## BaGeF6 (R-3m)
r2SCAN, of the electrons alone, at long wavelengths results
optical birefringence: 0.026
refractive index: 1.507

## RhReAs2Te2 (P21212)
r2SCAN, of the electrons alone, at long wavelengths results
optical birefringence: 0.883
refractive index: 4.828

## BaHSI (P63mc)
r2SCAN, of the electrons alone, at long wavelengths results
optical birefringence: 0.040
refractive index: 1.822

## CsBiTa2O7 (Pmc21)
HSE06, of the electrons alone, at long wavelengths results
optical birefringence: 0.098
refractive index: 1.984

## Li3BiSe2Br2 (P3m1)
r2SCAN, of the electrons alone results
optical birefringence: 0.648
refractive index: 2.362

## Sc2(CN2)3 (C2/m)
r2SCAN, of the electrons alone, at long wavelengths results
optical birefringence: 0.792
refractive index: 2.081

## RbAgSe (Pnma)
r2SCAN, of the electrons alone, at long wavelengths results
optical birefringence: 0.331
refractive index: 1.907

## Tl3In3TeS2 (P31m)
r2SCAN, of the electrons alone, at long wavelengths results
optical birefringence: 0.098
refractive index: 4.356

## Y(SeO3)F (P21/m)
HSE06, of the electrons alone, at long wavelengths results
optical birefringence: 0.206
refractive index: 1.639

## cubic perovskite CsCaCl3 (Pm-3m)
r2SCAN, of the electrons alone, at long wavelengths results
optical birefringence: 0.000
refractive index: 1.632
experimental value: refractive index = 1.603 (at 589 nm)

## CsBi3Se5 (Pnma)
r2SCAN, of the electrons alone, at long wavelengths results
optical birefringence: 0.581
refractive index: 3.265

## CaMg5Sb4 (I-4m2)
r2SCAN, of the electrons alone results
optical birefringence: 0.144
refractive index: 3.139